formula & case & method & remark & result \\
\hline
pristine W(110) & reaction Mo(cht)(CO)3 → C10H7MoO3* + H* (by C-H scission; Mo(cht)(CO)3 = tricarbonyl(cycloheptatriene)molybdenum) at a full inhibitor layer of pyridine (bound by pyridine → C5H4N* + ½ H2; 4.7 per nm²), slab cell with a surface area of 1.48 nm² & r2SCAN+rVV10 & not checked against measurements; the inhibitors move aside, over an unknown barrier; the reference layer relaxed to a lower form & transition-state energy (relative to the separated reactants) 2.38 eV; activation barrier (from the adsorbed state) 3.00 eV; shift of the transition-state energy by the inhibitor (inhibited less uninhibited surface, each at its best site) 8.49 eV \\
pristine Ru(10$\bar{1}$0) & reaction Hf(NMe2)4 → C8H23HfN4* + H* (by C-H scission; Hf(NMe2)4 = tetrakis(dimethylamido)hafnium) at a full inhibitor layer of (dimethylamino)trimethylsilane (bound by SiMe3(NMe2) → SiC5H14N* + ½ H2; 2.2 per nm²), 0.92 nm² supercell, gas pressure 10 Pa & transition-state theory on rev-vdW-DF2//r2SCAN+rVV10 & not checked against measurements; crowded by its periodic images; its electronic state is in doubt; r2SCAN+rVV10's magnetism here may be an artefact; with estimated vibrations & Arrhenius activation energy of the reaction from the adsorbed state (250 °C) 0.71 eV; log10 of the rate constant of the reaction from the adsorbed state in s⁻¹ (250 °C) 1.6 \\
amorphous SiO$_{2}$ surface with an OH density of 4.1 nm⁻² & reaction O-H* + Ru(EtCp)2 → O-Ru(EtCp)* + EtCpH (Ru(EtCp)2 = bis(ethylcyclopentadienyl)ruthenium) at a full inhibitor layer of (dimethylamino)dimethyl(3,3,3-trifluoropropyl)silane (bound by SiMe2(C2H4CF3)(NMe2) + H* → SiC5H10F3* + C2H7N; 2.1 per nm²), slab cell with a surface area of 1.45 nm² & HSE06-D3(BJ)//r2SCAN+rVV10 & not checked against measurements; an unconfirmed saddle; one patch of a glass that a learned potential made; the slab has a lower form & transition-state energy (relative to the separated reactants) 2.44 eV; activation barrier (from the adsorbed state) 3.17 eV \\
aminated (001) surface of monoclinic HfO$_{2}$ with bridging NH$_{2}$ and OH densities of 3.8 and 3.8 nm⁻², respectively & HfCl4 adsorbed, slab cell with a surface area of 1.06 nm² & optB88-vdW//r2SCAN+rVV10 & not checked against measurements; the slab has a lower form & molecular adsorption energy (negative if bound) -2.16 eV \\
bare TiN(100) surface & reaction MoCl5 → MoCl4* + Cl* at a full inhibitor layer of methanesulfonic acid (bound by MeSO3H → CH3SO3* + ½ H2; 5.6 per nm²), less one molecule per cell,, 1.78 nm² supercell, gas pressure 10 Pa & transition-state theory on r2SCAN+rVV10 & not checked against measurements; each molecule is taken to wait as the bound ion; from a constrained structure, not a true saddle; with estimated vibrations & log10 of the reverse rate constant in s⁻¹ (400 °C) 7.6 \\
pristine Cu(111) & reaction [C7H5O2]* + HfCl4 → Cl* + [C7H5O2]HfCl3* at a full inhibitor layer of benzoic acid (bound by PhCOOH → C7H5O2* + ½ H2; 5.4 per nm²), 1.48 nm² supercell, gas pressure 10 Pa & transition-state theory on optB88-vdW//r2SCAN+rVV10 & not checked against measurements; a chelated product may be lower; an inhibitor lifts off the surface, over an unknown barrier; from a constrained structure, not a true saddle; includes a rearrangement of the surface; the top may be a constrained point on the way into the layer; with estimated vibrations & log10 of the net rate per site in s⁻¹, ignoring competing reactions (150 °C) -16.3; log10 of the net rate per site in s⁻¹, ignoring competing reactions (250 °C) -12.9; log10 of the net rate per site in s⁻¹, ignoring competing reactions (350 °C) -10.6 \\